Simulation summary

r²SCAN predicts that Zr6MoIn (R-3, no. 148) has an interband ε_2 at 0.5 eV of 106, an interband ε_2 at 0.75 eV of 74, an interband ε_2 at 1 eV of 44, an interband ε_2 at 1.25 eV of 33, an interband ε_2 at 1.5 eV of 32 and an interband ε_2 at 2 eV of 24.
r²SCAN predicts that Pt3AgAu2 (P-3m1, no. 164) has an interband ε_2 at 3 eV of 10 and an interband ε_2 at 5 eV of 5.2.
r²SCAN gives YAuIn (P-62m) an interband ε_2 at 0.5 eV of 9.9, an interband ε_2 at 0.75 eV of 9.8, an interband ε_2 at 1 eV of 31, an interband ε_2 at 1.25 eV of 46, an interband ε_2 at 1.5 eV of 35 and an interband ε_2 at 2 eV of 23.
r²SCAN predicts that Gd2RuPt (P4/mmm, no. 123) has an interband ε_2 at 3 eV of 13 and an interband ε_2 at 5 eV of 8.3.
r²SCAN predicts that Sc2Si3 (Fdd2) has an interband ε_2 at 3 eV of 17 and an interband ε_2 at 5 eV of 12.
r²SCAN predicts that La3Ag2Al4 (C2/m, no. 12) has an interband ε_2 at 3 eV of 10 and an interband ε_2 at 5 eV of 7.6.
r²SCAN predicts that Ag2GaBi (R-3m, no. 166) has an interband ε_2 at 3 eV of 12 and an interband ε_2 at 5 eV of 4.7.
r²SCAN gives BaCa2Al (P4/mmm) an interband ε_2 at 0.5 eV of 33, an interband ε_2 at 0.75 eV of 47, an interband ε_2 at 1 eV of 24, an interband ε_2 at 1.25 eV of 19, an interband ε_2 at 1.5 eV of 15 and an interband ε_2 at 2 eV of 9.9.
r²SCAN gives HfTiC2 (R-3m, no. 166) an interband ε_2 at 0.5 eV of 28, an interband ε_2 at 0.75 eV of 32, an interband ε_2 at 1 eV of 26, an interband ε_2 at 1.25 eV of 21, an interband ε_2 at 1.5 eV of 18 and an interband ε_2 at 2 eV of 15.
r²SCAN gives PdAgSn (P4/nmm, no. 129) an interband ε_2 at 3 eV of 9.6 and an interband ε_2 at 5 eV of 6.6.
r²SCAN predicts that Li7In2 (P-3m1, no. 164) has an interband ε_2 at 3 eV of 8.9 and an interband ε_2 at 5 eV of 2.8.
r2SCAN+rVV10 predicts that LaI2 (I4/mmm, no. 139) has an interband ε_2 at 3 eV of 0.61 and an interband ε_2 at 5 eV of 5.7.
r²SCAN predicts that Sr2Rh4IrSn3 (P-4m2, no. 115) has an interband ε_2 at 0.5 eV of 50, an interband ε_2 at 0.75 eV of 45, an interband ε_2 at 1 eV of 39, an interband ε_2 at 1.25 eV of 29, an interband ε_2 at 1.5 eV of 24 and an interband ε_2 at 2 eV of 16.
r²SCAN predicts that ErTl (Pm-3m, no. 221) has an interband ε_2 at 3 eV of 9.9 and an interband ε_2 at 5 eV of 6.0.
r²SCAN predicts that Nb2IrZn (Pmmm, no. 47) has an interband ε_2 at 3 eV of 20 and an interband ε_2 at 5 eV of 12.
r2SCAN+rVV10 predicts that Y2SnP (R-3m, no. 166) has an interband ε_2 at 0.5 eV of 9.6, an interband ε_2 at 0.75 eV of 25, an interband ε_2 at 1 eV of 28, an interband ε_2 at 1.25 eV of 28, an interband ε_2 at 1.5 eV of 15 and an interband ε_2 at 2 eV of 11.